When orthorhombic TiGeO4 [#65] (temperature: 300, carriers: electrons, doping: 19) is calculated with AMSET in r2SCAN with spin-orbit coupling, the mobility of electrons at 300 K by AMSET is 95 cm²/(V s), the Seebeck coefficient with 10¹⁹ electrons per cm³ at 300 K by AMSET is -195 μV/K and the peak power factor with electrons at 300 K by AMSET is 6.7 μW/(cm K²).